Compound	Case	Functional	Remark	Result
(110)-oriented silicon with hydrogen surface termination outside the reaction site	band of the Si-H stretch of SiH bonded to three Si (3 modes per cell) at the reacting site after the step SiHCl3(g) → SiHCl2* + Cl* (at two bonded surface atoms (bare Si and bare Si)), simulation cell of 1.3 nm²	r2SCAN+rVV10	the product may have lower forms	ν̃_harm of the band's lowest-wavenumber component 2177 cm⁻¹; highest harmonic frequency in the band 2181 cm⁻¹
low-cristobalite SiO2(101) (single-silanol coverage: 4.9 nm⁻²)	band of the bend of OH bonded to Si (the 3rd highest in wavenumber of 3 such; 3 modes per cell) at the reacting site before the step Hf-O-H* + ZrCl4 → Hf-O-ZrCl3* + HCl (earlier: HfCl4 binds at O-H and loses Cl as HCl, then H2O replaces the grafted group's Cl with OH, releasing HCl (three times)), simulation cell of 1.6 nm²	r2SCAN+rVV10	such values missed their lab check in r2SCAN+rVV10; less sure, as it couples to atoms that were held	ν̃_harm of the band's lowest-wavenumber component 880 cm⁻¹; highest harmonic frequency in the band 903 cm⁻¹; harmonic wavenumber for polarization perpendicular to the surface 898 cm⁻¹; harmonic wavenumber for an electric field parallel to the surface 892 cm⁻¹
hydroxylated alpha-Al2O3 (0001) carrying 15.3 × 10¹⁴ bridging OH/cm²	band of the bend of OH bonded to two Al (the 4th highest in wavenumber of 4 such; 4 modes per cell) at the reacting site before the step O-H* + O-MoF5* → (O)2MoF4* + HF (earlier: MoF6 binds at O-H and loses F as HF), simulation cell of 1.4 nm²	r2SCAN+rVV10	such values missed their lab check in r2SCAN+rVV10; less sure, as it couples to atoms that were held	ν̃_harm of the band's lowest-wavenumber component 638 cm⁻¹; highest harmonic frequency in the band 717 cm⁻¹
β-Si3N4(0001) with 6.0 NH2 and 6.0 NH per nm²	band of the skeletal bend at N bonded to two C and Hf (mixed with the skeletal bend at Hf bonded to five N; 3 modes per cell) at the reacting site after the step N-H* + Hf(NEtMe)4 → N-Hf(NEtMe)3* + HNEtMe, 1.5 nm² cell	r2SCAN+rVV10	such values missed their lab check in r2SCAN+rVV10; the product may have lower forms	ν̃_harm of the band's lowest-wavenumber component 415 cm⁻¹; highest harmonic frequency in the band 440 cm⁻¹